DFT results

- Cs2La2SnPbF12 (space group P3): DFT-r2SCAN formation energy referenced to the P321 phases of CsLaPbF6 and CsLaSnF6 1.590 meV/atom